Simulation summary

PET-OMAD-S (machine-learned potential) predicts that B27 TiSi ((100) in-plane biaxial strain of -2.4%) has an E_strained − E_unstrained of 14.53 meV atom⁻¹ and a mean in-plane stress (negative in compression) of -6.845 GPa.
PET-OMat-S (machine-learned potential) gives a 2D form of Mo1 S1 Se1 (+2% in-plane uniaxial strain perpendicular to the shortest lattice vector) an E_strained − E_unstrained of 3.650 meV atom⁻¹ and a 2D uniaxial stress σ (positive in tension) of 1.944 N/m.